RPBE//rev-vdW-DF2 gives Ru(cymene)(tmm) adsorbed on Ru(0001) (cymene: p-cymene, tmm: trimethylenemethane) (remark: the same calculation in rev-vdW-DF2 missed its lab check) an adsorption energy (negative if bound) of 1.04 eV and a formation energy (against Ru(s), CH4(g) and H2(g)) of 17.42 eV.
r2SCAN+rVV10 predicts that GaMe3 adsorbed on fluorinated monoclinic ZrO2(-111), with 18.0 F per nm² (molecular adsorption, coverage 0.75 nm⁻²) (remark: not checked against measurements; the surface is metastable, as it has a lower form; a bond of the surface opens) has an adsorption energy (negative if bound) of -0.74 eV.
RPBE-D3//r2SCAN+rVV10 gives HfCl4/bixbyite-In2O3(111) (clean surface) (molecular adsorption, coverage 0.56 nm⁻²) (remark: not checked against measurements; partly dissociated, with a bond stretched by over 18%; at best metastable, as a reacted form is lower in r2SCAN+rVV10) an adsorption energy (negative if bound) of -2.26 eV.
r2SCAN+rVV10 predicts that PH3 adsorbed on bare C54-TiSi2(001) (coverage 0.64 per nm², intact) (remark: not checked against measurements; the thin slab distorts; the surface is metastable, as it has a lower form; at best metastable, as a reacted form is lower in r2SCAN+rVV10) has an adsorption energy (negative if bound) of -1.13 eV.
ωB97M-V//r2SCAN+rVV10 predicts that H2S over hydroxylated h-La2O3(0001) (hexagonal, 10.0 OH per nm²) (molecular adsorption, coverage 0.83 nm⁻²) (remark: not checked against measurements; one of several forms of this termination; the surface is metastable, as it has a lower form; at best metastable, as a reacted form is lower in r2SCAN+rVV10) has an adsorption energy (negative if bound) of -0.43 eV.
r2SCAN+rVV10 predicts that pyrrole adsorbed on amorphous SiO2 with 2.1 OSiMe3 and 2.1 OH per nm² (molecular adsorption, coverage 0.69 nm⁻²) (remark: not checked against measurements; distant slab atoms move, so it may depend on the cell's size; one small patch, and a learned potential made the glass; the surface is metastable, as it has a lower form) has an adsorption energy (negative if bound) of -0.60 eV.
HSE06-D3//r2SCAN+rVV10 gives SiMeCl3 adsorbed on bare Si(100), with buckled dimers (p(2×2)) (coverage 0.85 per nm², intact) (remark: the same calculation in r2SCAN+rVV10 missed its lab check; at best metastable, as a reacted form is lower in r2SCAN+rVV10) an adsorption energy (negative if bound) of -0.68 eV.
vdW-DF2 gives CO adsorbed on bare Al(111) (coverage 0.91 per nm², intact) (remark: the same calculation in r2SCAN+rVV10 missed its lab check) an adsorption energy (negative if bound) of -0.23 eV.
r2SCAN+rVV10 gives HF adsorbed on fluorinated α-Al2O3(0001), with 5.1 terminal F and 5.1 bridging F per nm² (coverage 0.73 per nm², intact) (remark: not checked against measurements; a bond of the surface opens) an adsorption energy (negative if bound) of -0.90 eV.
r2SCAN+rVV10//rev-vdW-DF2 predicts that H2O on the (321) surface of molybdenum (remark: the same calculation in rev-vdW-DF2 missed its lab check) has an adsorption energy (negative if bound) of -0.98 eV.
rev-vdW-DF2 predicts that Ti(OiPr)4 adsorbed on TiN(111), with a full layer of O in the places of the next N, and H on one O in three (molecular adsorption, coverage 0.62 nm⁻²) (remark: not checked against measurements; an idealized termination) has an adsorption energy (negative if bound) of -1.81 eV.
HSE06-D3//r2SCAN+rVV10 predicts that MeSH adsorbed on β-Si3N4(0001) with 6.0 F and 6.0 NH per nm² (molecular adsorption, coverage 0.67 nm⁻²) (remark: not checked against measurements) has an adsorption energy (negative if bound) of -0.47 eV.